Calculated properties

Nb4Rh4Ga2BiSb (space group I-4) / TASK / calculated energy gap 0.73 eV
argutite (GeO2), +1.6% uniaxial deformation along [001], cell otherwise fixed / evGW@r2SCAN / calculated energy gap 4.47 eV [lab value: unstrained GeO2 (rutile, P42/mnm): band gap = 4.68 eV]
CdInAlO4 (space group Imma) / SCAN0 / calculated energy gap 4.07 eV
Sn2SeTe (space group Pmmn) / HSE / calculated energy gap 0.00 eV